DFT results

Li4UO5 (I4/m, No. 87), O_i, optimal growth conditions for forming the defect / r2SCAN with HSE06 band edges / formation energy in the +2 charge state with the Fermi level at the valence band maximum: 1.40 eV
fergusonite yttrium tantalate (C2/c, No. 15), Ti_Ta, optimal growth conditions for forming the defect / r2SCAN with HSE06 band edges / formation energy in the +2 charge state with the Fermi level at the valence band maximum: 0.04 eV
Ba2ZnO3 (C2/c, No. 15), Ba_i, optimal growth conditions for forming the defect / r2SCAN with HSE06 band edges (remark: further charges may be stable) / formation energy in the +2 charge state with the Fermi level at the valence band maximum: -1.21 eV / formation energy in the 0 charge state with the Fermi level at the valence band maximum: 6.03 eV
BiF5 (bismuth pentafluoride) (I4/m, No. 87), Hf_Bi, in equilibrium with the host's decomposition products / r2SCAN+rVV10 with HSE06 band edges / formation energy in the 0 charge state with the Fermi level at the valence band maximum: 2.10 eV / formation energy in the -1 charge state with the Fermi level at the valence band maximum: 4.83 eV
Ba2DySbO6 (Fm-3m), W on Sb's site, in the growth that favours it most / r2SCAN with HSE06 band edges (remark: further charges may be stable) / formation energy in the +1 charge state with the Fermi level at the valence band maximum: -3.55 eV / formation energy in the 0 charge state with the Fermi level at the valence band maximum: 0.55 eV / formation energy in the -1 charge state with the Fermi level at the valence band maximum: 5.15 eV
Tb3WO6(BO3) (P6_3, No. 173), W_Tb, optimal growth conditions for forming the defect / r2SCAN with HSE06 band edges / formation energy in the +3 charge state with the Fermi level at the valence band maximum: -7.94 eV / formation energy in the +2 charge state with the Fermi level at the valence band maximum: -5.00 eV / formation energy in the +1 charge state with the Fermi level at the valence band maximum: -1.24 eV / formation energy in the 0 charge state with the Fermi level at the valence band maximum: 2.69 eV / formation energy in the -2 charge state with the Fermi level at the valence band maximum: 11.90 eV / formation energy in the -3 charge state with the Fermi level at the valence band maximum: 17.66 eV
dolomite-type barium titanium borate (R-3, No. 148), Nb_Ti, optimal growth conditions for forming the defect / r2SCAN with HSE06 band edges (remark: further charges may be stable; The perfect crystal gains by a distortion that a defect or a carrier set off in another calculation, so it is probably unstable at 0 K, and these numbers are for the undistorted form) / formation energy in the +1 charge state with the Fermi level at the valence band maximum: -3.23 eV / formation energy in the 0 charge state with the Fermi level at the valence band maximum: 0.16 eV
Sr4Hf3SnO12 (P-1, No. 2), Sb_Sn, optimal growth conditions for forming the defect / r2SCAN with HSE06 band edges / formation energy in the 0 charge state with the Fermi level at the valence band maximum: 1.55 eV
BaZnSnS4 (Fdd2, No. 43), Vac_Ba, Wyckoff site 8a, (x, y, z) = (0, 0, 0.5), atomic chemical potentials minimizing the defect formation energy / r2SCAN+rVV10 with HSE06 band edges (remark: further charges may be stable) / formation energy in the +3 charge state with the Fermi level at the valence band maximum: 2.36 eV
wurtzite GaN (P63mc), W on Ga's site, in the growth that favours it most / r2SCAN with HSE06 band edges (remark: further charges may be stable) / formation energy in the +2 charge state with the Fermi level at the valence band maximum: -1.30 eV / formation energy in the +1 charge state with the Fermi level at the valence band maximum: 0.68 eV
SnTa2O6 (C2/c), W on Ta's site, in the growth that favours it most / r2SCAN with HSE06 band edges / formation energy in the +1 charge state with the Fermi level at the valence band maximum: -1.38 eV / formation energy in the 0 charge state with the Fermi level at the valence band maximum: 0.63 eV / formation energy in the -1 charge state with the Fermi level at the valence band maximum: 2.91 eV
Ba2TmNbO6 (Fm-3m), Mg on Tm's site, in the growth that favours it most / r2SCAN with HSE06 band edges (remark: further charges may be stable) / formation energy in the +1 charge state with the Fermi level at the valence band maximum: 0.43 eV / formation energy in the 0 charge state with the Fermi level at the valence band maximum: 1.13 eV / formation energy in the -1 charge state with the Fermi level at the valence band maximum: 1.93 eV
BaAg2MgV2O8 (P-3, No. 147), F_O, Wyckoff position 2d (1/3, 2/3, 0.98), in equilibrium with the host's decomposition products / r2SCAN with HSE06 band edges (remark: further charges may be stable) / formation energy in the +1 charge state with the Fermi level at the valence band maximum: -0.92 eV
BaMo3O10 (barium trimolybdate) (P2_1/c, No. 14), Mn_Mo, Wyckoff 4e, fractional coordinates (0.35, 0.63, 0.41), defect formation energy minimized over allowed chemical potentials / r2SCAN with HSE06 band edges (remark: further charges may be stable) / formation energy in the +1 charge state with the Fermi level at the valence band maximum: 0.77 eV
CsBiF6 (R-3), Zr on Bi's site, in the growth that favours it most / r2SCAN with HSE06 band edges / formation energy in the 0 charge state with the Fermi level at the valence band maximum: 2.18 eV
CaHfTi2O7 (P-1, No. 2), Hf_Ti, 2i site, fractional coordinates 0.08, 0.48, 0.25, growth regime where this defect forms most readily / r2SCAN with HSE06 band edges (remark: further charges may be stable) / formation energy in the 0 charge state with the Fermi level at the valence band maximum: 0.43 eV
ordered Sn0.5Ge0.5O2 (I4_1md, No. 109), Vac_Sn, optimal growth conditions for forming the defect / r2SCAN with HSE06 band edges / formation energy in the +2 charge state with the Fermi level at the valence band maximum: 5.61 eV
WO3 (tungsten trioxide) (P2_1/c, No. 14), Nb_W, optimal growth conditions for forming the defect / r2SCAN with HSE06 band edges / formation energy in the -1 charge state with the Fermi level at the valence band maximum: 2.68 eV
YSc3O6 (Ia-3, No. 206), Mn_Sc, optimal growth conditions for forming the defect / r2SCAN with HSE06 band edges (remark: further charges may be stable) / formation energy in the +1 charge state with the Fermi level at the valence band maximum: -1.31 eV / formation energy in the 0 charge state with the Fermi level at the valence band maximum: 0.88 eV
columbite-type MgV2O6 (Pbcn), Si on V's site, in the growth that favours it most / r2SCAN with HSE06 band edges (remark: further charges may be stable) / formation energy in the 0 charge state with the Fermi level at the valence band maximum: 2.66 eV / formation energy in the -1 charge state with the Fermi level at the valence band maximum: 4.03 eV
La2MgZnTe5 (Cmc2_1, No. 36), Mn_Mg, optimal growth conditions for forming the defect / r2SCAN+rVV10 with HSE06 band edges / formation energy in the 0 charge state with the Fermi level at the valence band maximum: 0.06 eV
Hg2BeTe3 (Cmc2_1, No. 36), Gd_Hg, optimal growth conditions for forming the defect / r2SCAN+rVV10 with HSE06 band edges / formation energy in the +1 charge state with the Fermi level at the valence band maximum: 0.83 eV / formation energy in the 0 charge state with the Fermi level at the valence band maximum: 2.05 eV / formation energy in the -1 charge state with the Fermi level at the valence band maximum: 3.35 eV
In6TeO12 (R-3, No. 148), Cl_O, 18f site at (0.02, 0.22, 0.4), most favorable growth conditions for the defect / r2SCAN with HSE06 band edges / formation energy in the +1 charge state with the Fermi level at the valence band maximum: -0.18 eV
HgCdO2 (R-3m), interstitial Hg, in equilibrium with the phases into which the crystal would decompose / r2SCAN with HSE06 band edges (remark: further charges may be stable) / formation energy in the +2 charge state with the Fermi level at the valence band maximum: 0.25 eV
Sr4Zr3TiO12 (P-1, No. 2), Nb_Zr, Wyckoff 1e, fractional coordinates (0.5, 0.5, 0), defect formation energy minimized over allowed chemical potentials / r2SCAN with HSE06 band edges (remark: further charges may be stable) / formation energy in the +1 charge state with the Fermi level at the valence band maximum: -3.78 eV
CdGaAsS (R3m, No. 160), Gd_Cd, optimal growth conditions for forming the defect / r2SCAN with HSE06 band edges (remark: further charges may be stable) / formation energy in the +1 charge state with the Fermi level at the valence band maximum: 0.69 eV / formation energy in the 0 charge state with the Fermi level at the valence band maximum: 2.07 eV
α-vanadium pentoxide (Pmmn, No. 59), Si_V, optimal growth conditions for forming the defect / r2SCAN+rVV10 with HSE06 band edges / formation energy in the +2 charge state with the Fermi level at the valence band maximum: -0.02 eV / formation energy in the +1 charge state with the Fermi level at the valence band maximum: 1.22 eV / formation energy in the 0 charge state with the Fermi level at the valence band maximum: 2.81 eV / formation energy in the -1 charge state with the Fermi level at the valence band maximum: 4.80 eV
cristobalite-type germanium dioxide (P4_12_12, No. 92), Sb_Ge, optimal growth conditions for forming the defect / r2SCAN with HSE06 band edges / formation energy in the +1 charge state with the Fermi level at the valence band maximum: -1.57 eV / formation energy in the 0 charge state with the Fermi level at the valence band maximum: 2.09 eV / formation energy in the -1 charge state with the Fermi level at the valence band maximum: 5.91 eV
K2TiO3 (potassium metatitanate) (Cmcm, No. 63), K_i, optimal growth conditions for forming the defect / r2SCAN with HSE06 band edges (remark: further charges may be stable) / formation energy in the +1 charge state with the Fermi level at the valence band maximum: -1.76 eV / formation energy in the 0 charge state with the Fermi level at the valence band maximum: 2.49 eV
SrTe2F10 (C2/c, No. 15), F_i, optimal growth conditions for forming the defect / r2SCAN+rVV10 with HSE06 band edges / formation energy in the +1 charge state with the Fermi level at the valence band maximum: -0.73 eV
BaHfSi3O9 (P-6c2, No. 188), Al_Hf, optimal growth conditions for forming the defect / r2SCAN with HSE06 band edges (remark: further charges may be stable) / formation energy in the 0 charge state with the Fermi level at the valence band maximum: 1.68 eV / formation energy in the -1 charge state with the Fermi level at the valence band maximum: 3.50 eV
Ag6Mo10O33 (P-1, No. 2), Cd_Ag, 2i site at (0.49, 0.45, 0.76), in equilibrium with the host's decomposition products / r2SCAN with HSE06 band edges (remark: further charges may be stable) / formation energy in the 0 charge state with the Fermi level at the valence band maximum: 1.04 eV